First-principles data

Compound	Space group	System	Theory	Remark	Result
Ag3PS4 (silver thiophosphate)	Pmn21, No. 31	ε_biax = +1% in the (100) plane	PET-MAD-S 1.6 (machine-learned potential)	-	ΔE vs. the undeformed cell 1.081 meV per atom; ⟨σ∥⟩ (tension positive) 0.804 GPa
CdSbO2F	P21/m, No. 11	ε_biax = -0.5% in the (100) plane	rVV10	-	ΔE vs. the undeformed cell 0.325 meV per atom; ⟨σ∥⟩ (tension positive) -0.652 GPa
MgY2F8	C2/m	+3% uniaxial strain along [010]	LDA	-	ΔE vs. the undeformed cell 6.564 meV per atom; σ (uniaxial, tension positive) 5.662 GPa
VMgI4	R-3m, No. 166	+3.6% strain along [11-20], no Poisson relaxation	PET-OMat-S+D3(BJ) (machine-learned potential)	-	ΔE vs. the undeformed cell 6.921 meV per atom; σ (uniaxial, tension positive) 1.839 GPa
Mg4SeTe3	I-42m, No. 121	ε_biax = +0.8% in the (001) plane	GGA-PBEsol	-	ΔE vs. the undeformed cell 0.412 meV per atom; ⟨σ∥⟩ (tension positive) 0.266 GPa
chalcostibite copper antimony disulfide	-	ε_biax = -1.6% in the (001) plane	r²SCAN	-	ΔE vs. the undeformed cell 3.670 meV per atom; ⟨σ∥⟩ (tension positive) -1.789 GPa
InK3I4	I4/mmm, No. 139	+3% strain applied along the [100] axis	r²SCAN	-	ΔE vs. the undeformed cell 3.389 meV per atom; σ (uniaxial, tension positive) 0.765 GPa
Cd2MgSeSTe	Cm, No. 8	ε_biax = +3% in the (001) plane, all other strains zero	GGA-PBEsol	-	ΔE vs. the undeformed cell 16.01 meV per atom; ⟨σ∥⟩ (tension positive) 2.847 GPa
NbTaMg4N6	Cm, No. 8	ε_biax = +2.4% in the (100) plane	GGA-PBEsol	-	ΔE vs. the undeformed cell 7.367 meV per atom; ⟨σ∥⟩ (tension positive) 3.793 GPa
HP-bismuth oxide	-	ε_biax = -1.6% in the (10-10) plane	CHGNet 0.3.0 (machine-learned potential)	-	ΔE vs. the undeformed cell 0.872 meV per atom; ⟨σ∥⟩ (tension positive) -0.631 GPa
TlCuTe2	I-42d, No. 122	ε_biax = -1.5% in the (001) plane, all other strains zero	HSE	-	ΔE vs. the undeformed cell 4.322 meV per atom; ⟨σ∥⟩ (tension positive) -1.524 GPa
3C-SiC	F-43m	+1.5% shear strain between [110] and [001]	PET-OMat-S (machine-learned potential)	-	ΔE vs. the undeformed cell 1.729 meV per atom; τ 3.519 GPa
TaNbMo8	Cmmm	+2% biaxial strain in the (001) plane, other dimensions held	r²SCAN	-	ΔE vs. the undeformed cell 21.44 meV per atom; ⟨σ∥⟩ (tension positive) 10.33 GPa
SnTi2PbO6	Amm2, No. 38	ε_biax = +2.4% in the (001) plane	GGA-PBEsol	-	ΔE vs. the undeformed cell 5.588 meV per atom; ⟨σ∥⟩ (tension positive) 2.945 GPa
chalcopyrite AgInSe2	I-42d	-4.5% uniaxial strain along [110]	GAM	-	ΔE vs. the undeformed cell 7.725 meV per atom; σ (uniaxial, tension positive) -1.720 GPa
CaScCu2Pb2	P-3m1	+1% biaxial strain in the (0001) plane	vdW-DF3-opt2	doubtful	ΔE vs. the undeformed cell 1.718 meV per atom
fluorite cadmium fluoride	-	-2.25% strain along [111], no Poisson relaxation	GGA-PBEsol	-	ΔE vs. the undeformed cell 3.646 meV per atom; σ (uniaxial, tension positive) -3.393 GPa
AlGa2InSb2As2	Cm, No. 8	-1% strain applied along the [001] axis	GGA-PBEsol	-	ΔE vs. the undeformed cell 0.709 meV per atom; σ (uniaxial, tension positive) -0.841 GPa
AlIn3NSb3	Amm2, No. 38	+3% shear, axes [010] and [001]	PET-OMAD-S (machine-learned potential)	-	ΔE vs. the undeformed cell 1.590 meV per atom; τ 0.674 GPa
wurtzite gallium arsenide	P63mc, No. 186	ε_biax = -0.5% in the (11-20) plane	LDA	-	ΔE vs. the undeformed cell 0.589 meV per atom; ⟨σ∥⟩ (tension positive) -0.809 GPa
NaSbSe2	R-3m, No. 166	ε_biax = -1.5% in the (11-20) plane	PET-OMat-S (machine-learned potential)	-	ΔE vs. the undeformed cell 2.689 meV per atom; ⟨σ∥⟩ (tension positive) -1.089 GPa
Cu2Pd	C2/m, No. 12	+2.4% strain applied along the [100] axis	MACE-MPA-0 (machine-learned potential)	-	ΔE vs. the undeformed cell 2.245 meV per atom; σ (uniaxial, tension positive) 2.320 GPa
Cs2SeI4	I4/mmm, No. 139	ε_biax = -3% in the (001) plane	r2SCAN+D4	-	ΔE vs. the undeformed cell 4.747 meV per atom; ⟨σ∥⟩ (tension positive) -0.540 GPa
Ag2RbFrTe2	P-3m1, No. 164	+2.25% shear, axes [11-20] and [1-100]	r2SCAN+SOC	-	ΔE vs. the undeformed cell 0.994 meV per atom; τ 0.384 GPa